First-principles data

Al9Cu2 [P21/c] by GAM → calculated band gap 0.00 eV
TiO2 [P3121] by HSEsol → calculated band gap 5.04 eV [observed: TiO2 (phase not stated): band gap 3.03 eV (0 K)]
U3Si2Ge2 [I4/mmm] by PBEsol+SOC → mean density of states in a window of roughly ±0.2 eV centred on E_F 1.842 states/eV per atom
Zn3SeTe2 [I-4m2] by PET-MAD-S 1.6 (machine-learned potential) → Hill shear modulus 26.45 GPa, VRH-averaged elastic modulus E 67.51 GPa, C11 90.48 GPa, C12 21.08 GPa, C13 39.14 GPa, C33 72.95 GPa
Pt10CuNi [P2/m] by r2SCAN+rVV10 → mean density of states in a window of roughly ±0.4 eV centred on E_F 0.907 states/eV per atom, spin polarization P close to the Fermi level -4.94 %, largest single-site spin moment (m_max) 1.222 μ_B
Mn2O7P2 [C2/m], at the lattice parameters of Co2P2O7 by PBEsol+DMFT → long-time d-shell moment in the paramagnet (maximum over sites) 4.851 μ_B, instantaneous d-shell moment (maximum over sites) 4.866 μ_B
Ag8In3 [C2/m], [100], [010] shear strain component = +3.6% by LDA → mean density of states in a window of roughly ±0.4 eV centred on E_F 0.279 states/eV per atom
CrHfN [P4/nmm] by PET-OMat-S (machine-learned potential) → formation energy -1.15 eV atom⁻¹
Al4CuLa2Pt [Amm2] by PBEsol → atomic volume 20.3 A^3/atom
S4Te2Ti3 [C2/m], at the lattice parameters of Hf3S4Te2 by HSE06+D3(BJ) (remark: doubtful: the average over energy may be far from the value at the Fermi level itself, and can even change the other way) → mean density of states in a window of roughly ±0.2 eV centred on E_F 0.143 states/eV per atom
LiPbBr3 [Pm-3m] by LDA → m_h* (harmonic average over directions) 0.122 m_0
Cd2S7Zn5 [R3m] by HSE06 → calculated direct gap E_g,dir 2.576 eV
Hf2Ni3Si4 [P-3m1] by SCAN → atomic volume 14.9 A^3/atom
Mo3Ru [P21/m], under 6 GPa pressure by rev-vdW-DF2 → mean density of states in a window of roughly ±0.2 eV centred on E_F 0.938 states/eV per atom
CrTa2Se4 [C2/m], on the lattice of HfTa2Se4 by PBEsol → mean NN distance 2.606 Å, ⟨d_NN⟩ (Cr site, 6-fold coordination) 2.641 Å
Bi2P2ScTi3 [P-6m2], ordered, space group P3m1, 28% unlike pairs by PBEsol (remark: doubtful: a label or description may not fit the structure that was computed) → mean density of states in a window of roughly ±0.4 eV centred on E_F 0.641 states/eV per atom, relative energy taking the P3m1 atomic ordering with 24% unlike-species pairs as zero -0.276 meV/atom